DFT results

r2SCAN+rVV10 run on R-3m NaTmS2(10-14) grown on I-4 Cu2ZnSnSe4(001) finished: work of separation = 0.86 J/m², shortest distance across = 2.29 Å, interface dipole = -0.82 eV
r2SCAN run on amorphous B0.6Ta0.4O1.9 on GaN (remark: a learned potential made the glass) finished: insulator density = 4.281 g/cm³, insulator's optical permittivity = 2.887
r2SCAN+rVV10 with HSE06 band edges run on Pnma GeSe(100)/P6_3/mmc WSe2(0001) junction finished: valence offset (film less substrate) = 0.30 eV, conduction offset (film less substrate) = 0.21 eV
r2SCAN run on CdSe(000-1) covered by Mo finished: interface energy = 1.11 J/m²
r2SCAN+rVV10 run on Fm-3m GeTe(110) grown on Cmc2_1 BaMgF4(010) finished: work of separation = 0.35 J/m², shortest distance across = 3.25 Å, interface dipole = -0.06 eV
r2SCAN+rVV10 with HSE06 band edges run on I-42d CaGeN2(110) on P41212 TeO2(110) finished: valence offset (film less substrate) = 1.59 eV, conduction offset (film less substrate) = 1.47 eV
r2SCAN run on Ge(110) covered by YPt3 finished: interface energy = 0.11 J/m²
r2SCAN+rVV10 run on R-3m Bi4Se3(0001) grown on R-3m CaCN2(01-12) (remark: this method failed a lab check: work of separation) finished: work of separation = 0.33 J/m²
r2SCAN+rVV10 run on Cmcm Hf3AlN(021) on I-42d MgSiAs2(101) finished: shortest distance across = 2.41 Å, interface dipole = 0.57 eV
r2SCAN with hybrid band edges run on amorphous Al0.6Hf0.4O1.7 on GaP (remark: a learned potential made the glass; this method failed its lab check) finished: electron barrier = 1.929 eV, hole barrier = 2.645 eV
HSE06 run on I-42d ZnSnAs2(110)/I-42d CdSnP2(110) junction (remark: not checked against measurements) finished: valence offset (film less substrate) = 0.42 eV, conduction offset (film less substrate) = -0.12 eV
r2SCAN run on AlGaN2(000-1) covered by YCu2 finished: interface energy = 0.32 J/m²
r2SCAN+rVV10 run on Pnnm PtO2(010) on F-43m CdSe(110) finished: work of separation = 1.17 J/m², shortest distance across = 1.90 Å, interface dipole = 2.80 eV
r2SCAN+rVV10 run on Pca2_1 HfO2(110) grown on Fm-3m Au(110) (remark: this method missed its lab check) finished: static permittivity of the film along the normal = 20.9
r2SCAN run on amorphous Hf0.8P0.2O2.1 on Ge (remark: a learned potential made the glass; this method failed its lab check) finished: insulator density = 6.860 g/cm³, insulator's optical permittivity = 3.369
HSE06 + SOC run on Zn0.8125Mg0.1875Te/GaSb on GaSb(110) (remark: this method failed a lab check: barrier for electrons) finished: electron barrier from the first layer into the second = -0.594 eV